Calculated properties

At the hybrid DFT (HSE06) level, NaAuC2 [P4/mmm] (-1% biaxial strain in the (001) plane) shows a strain perpendicular to the (001) plane of 0.014 %.